First-principles data

Formula	Space group	Theory	Remark	ΔE$_{mix}$ vs. I4/mmm Cs$_{2}$Na$_{2}$OAt$_{2}$ and I4/mmm Cs$_{2}$K$_{2}$OAt$_{2}$ [meV atom⁻¹]
Cs$_{2}$KNaOAt$_{2}$	Immm	AM05	doubtful: it includes the strain energy of another functional's geometry	-2.727